At the TASK level, phi-AgIn2 (biaxially strained by -3% in the (001) plane) shows a DOS near EF (about ±0.2 eV) of 0.339 states/eV per atom.